DFT results

At the Tersoff (force field) level, Ge (P43212) (+2.4% uniaxial strain along [110], other dimensions held) shows an energy relative to the unstrained cell of 3.349 meV/atom and a uniaxial stress, positive in tension of 2.039 GPa. According to PET-OMAD-S (machine-learned potential), ZrSnGeSi3N8 (R3m) (+2.4% uniaxial strain along [0001]) has an energy relative to the unstrained cell of 6.502 meV/atom and a uniaxial stress, positive in tension of 7.935 GPa. According to PET-OMAD-S (machine-learned potential), TiCr3Al2C2 (P3m1) (-1.2% uniaxial strain along [11-20]) has an energy relative to the unstrained cell of 1.299 meV/atom and a uniaxial stress, positive in tension of -3.143 GPa. At the MEAM (force field) level, Fe₃Co₂Ni₇ (Amm2) (under uniaxial strain of +2% in the [001] direction) shows an energy relative to the unstrained cell of 3.096 meV/atom and a uniaxial stress, positive in tension of 4.296 GPa. According to SevenNet-l3i5 (machine-learned potential), Ag₅NiSn₂ (Pmm2) (shear strain of +2.25% between the [001] and [010] directions) has an energy relative to the unstrained cell of 0.412 meV/atom and a shear stress of 0.329 GPa. At the rev-vdW-DF2 level, Sn₂BiSb₃Te₈ (Cm) (under biaxial strain of +0.75% in the (100) plane) shows an energy relative to the unstrained cell of 0.720 meV/atom and a mean in-plane stress, positive in tension of 0.473 GPa. According to Tersoff (force field), SiGe (R3̄m) (under uniaxial strain of +3% in the [112̄0] direction) has an energy relative to the unstrained cell of 8.427 meV/atom and a uniaxial stress, positive in tension of 4.246 GPa. At the GGA-PBE level, SnSi₃Ge₄ (Cm) (under biaxial strain of -0.8% in the (001) plane) shows an energy relative to the unstrained cell of 1.525 meV/atom and a mean in-plane stress, positive in tension of -1.218 GPa.